DFT results

According to r²SCAN, La-site Y paired with a H interstitial defect in hexagonal lanthanum(III) oxide (P-3m1, no. 164) (charge +1, C1 symmetry, atom: the defect's H, with 1 O, 1 Y and 2 La as neighbours) has a distance H···O (to the nearest acceptor that the O-H faces) of 1.91 Å, a distance O···O (to the nearest acceptor that the O-H faces) of 2.87 Å and an angle O-H···O (to the nearest acceptor that the O-H faces) of 165 degrees.